ordered SrNiSn0.5Si1.25Ge0.25 (Cm)
functional: HSEsol
remark: doubtful: it includes the strain energy of another functional's geometry
energy of mixing from Sr2Ni2SnSi3 and Sr2Ni2SnGe3 in the Cm structure: -3.410 meV/atom

Hf2ZrS4Te2 (P3m1), neutral Zr vacancy, 36-atom cell, from the pure elements
functional: SOGGA
remark: doubtful: it includes the strain energy of another functional's geometry
defect formation energy: 4.79 eV

KYIn2Cl6 (R3)
functional: HSE06
computed widest gap near the Fermi level: 4.608 eV
computed gap between filled and empty levels: 4.608 eV

ZrTiCu (I4mm)
functional: r2SCAN
energy of formation: -0.12 eV/atom

Pd2AgCuIn (R3m), (11-20) facet, 7.2-Å-thick slab
functional: PBEsol
surface energy: 1.08 J/m2

Fe3Pd2Ni2 (P-1)
functional: EAM (force field)
volume: 12.5 Å³/atom

LiFeMoO4Cl (P21/m), point defect Ga_Fe, 1/4 substitution
functional: r²SCAN+rVV10
net spin moment of the cell: 11 μB
largest spin moment on one atom: 3.385 μB

FeAg2CuO4 (P2/m)
functional: N12
remark: doubtful: the moment doesn't fit the electron count, so bands are partly filled on this k-mesh
computed gap between filled and empty levels: 0.000 eV

SrAg2SnS3Se (P1), point defect Bi_Sn, 1/4 substitution
functional: r2SCAN
substitution energy: 1.46 eV

YNbN2 (P63/mmc), point defect Zr_Nb, 1/8 substitution
functional: r²SCAN+SOC
remark: doubtful: it includes the strain energy of another functional's geometry
substitution energy: -0.83 eV

CaAg2SiSe4 (I222), (100) facet, 7.0-Å-thick slab
functional: r2SCAN
electron affinity: 4.19 eV

ScNbP (Pnma), (010) surface, 10.6 Å film
functional: PBEsol
density of states within about 0.2 eV of the Fermi level: 0.735 states/eV per atom